Compound	Space group	System	Theory	Remark	Result
Nb$_4$N$_3$	I4/mmm	aluminum replacing nitrogen, most favorable crystallographically distinct site	DFT-r2SCAN	-	Bader charge on Al 0.17 e; atomic magnetic moment of aluminum 0.0 μB; V$_{rel}$ 13.4 Å^3; nearest Al–Nb separation 2.39 angstrom
macedonite (PbTiO$_3$)	-	nitrogen in an interstitial position	r²SCAN with HSE06 band edges	a lower state may be missing; the host's gap is unsure	(0/-1) acceptor level above the valence band 1.58 eV; (0/-1) acceptor level below the conduction band 1.48 eV; (-1/-3) transition level above the valence band 2.34 eV; (-1/-3) transition level below the conduction band 0.72 eV
second transition state for Ge–Si bond cleavage by aqueous F⁻ in the SiGe cluster model Ge(GeH$_3$)$_2$(OH)-SiH$_3$	-	3 further explicit waters, etchant at 1 mol/L, direct path with no adduct; at this point: H transfer	B3LYP-D4/C-PCM	-	internuclear distance of the scissile Ge–Si bond to the leaving group 4.118 angstrom; imaginary frequency magnitude 1111 cm^-1
dissociation of adsorbed CH$_3$C(CH$_3$)NC(CH$_3$)(O)O into adsorbed CH$_3$C(CH$_3$)NC(CH$_3$)O and O on Cu(111)	-	-	RPBE//rev-vdW-DF2	-	activation energy from the adsorbed reactant 0.21 eV
β-Ga$_2$O$_3$	C2/m	nitrogen replacing oxygen, at the O site with 3 Ga neighbors (average distance 1.87 Å), spin moment 0 μB in the +1 charge state and 1 μB in the 0 charge state	HISS	-	ΔQ (+1/0) 4.39 amu^½ Å; ΔR$_{max}$ between charge states +1 and 0 0.61 angstrom
gaseous GeCl2(PMe3)	-	name: dichloro(trimethylphosphine)germanium	ωB97X-D3(BJ)	-	Hirshfeld charge on Ge 0.14 e; partial charge per Cl atom (Hirshfeld) -0.26 e; Hirshfeld charge on the trimethylphosphine ligand 0.38 e
monoclinic (P21/c) ZrO2 with Gd on 6.25% of the cation sites, Ga on 6.25% of the cation sites and compensating vacancies on 3.12% of the O sites	-	stress-free, one quasi-random Zr28Gd2Ga2O62 cell	r²SCAN+rVV10	not checked against measurements	polycrystalline bulk modulus in the Hill approximation 169 GPa; polycrystalline shear modulus in the Hill approximation 78 GPa
α-cristobalite SiO$_2$(101) slab terminated with F at an areal density of 4.9 nm⁻²	-	etch step (*O)3SiF + HF(g) + H2O(g) → (*O)2SiF2 + *OH + H2O(g) (HF breaking the Si-O back bond, with H2O as the proton's relay), periodic slab with a lateral area of 1.63 nm²	transition-state theory on HSE06-D3(BJ)//r²SCAN+rVV10 with a CCSD(T) cluster correction	r2SCAN+rVV10 missed its lab check on barriers; a lower path may exist	log₁₀[k(25 °C)/s⁻¹] for reaction from the adsorbed complex -7.1; log₁₀[k(250 °C)/s⁻¹] for reaction from the adsorbed complex 0.6; log₁₀[k(600 °C)/s⁻¹] for reaction from the adsorbed complex 4.6
GaAs	-	silicon replacing arsenic, charge -1, atom: As with 4 Ga at 2.44 to 2.47 Å, 4.0 Å from the defect	DFT-r2SCAN	-	net Bader charge on As in the ground state -0.67 e; Bader charge difference Δq of As (defective minus pristine crystal) 0.00 e
perovskite (SrTiO$_3$)_4 cell with Zn occupying 1 and Nb occupying 2 of the Ti positions	-	zero-stress geometry in P1, lowest-energy atomic arrangement found, axes chosen so that a$_{pc}$ ≤ b$_{pc}$ ≤ c$_{pc}$	DFT (LDA)	not checked against measurements	unit-cell edge length a 3.919 angstrom; unit cell parameter b 3.929 angstrom; c-axis length 3.930 angstrom; V$_{cell}$/Z 60.51 Å^3; mean interoctahedral B–X–B bond angle 162.7 °; maximum deviation of the cell angles from 90° 0.2 °
Cu/Nb(2 ML)/Ta(110) (single adatom, pseudomorphic film)	-	-	RPBE	the same calculation in r2SCAN+rVV10 missed its lab check on metal adatoms; the added element's arrangement is assumed	adatom adsorption energy, E$_{ads}$ = E(slab+atom) − E(slab) − E(atom) -2.987 eV
Zn-Sn co-doped wurtzite GaN with 8.33% Zn and 8.33% Sn on the cation sites	-	fully relaxed, single Ga$_{40}$Zn$_4$Sn$_4$N$_{48}$ SQS	DFT (LDA)	not checked against measurements	v$_L$ along c at constant D 7.73 km/s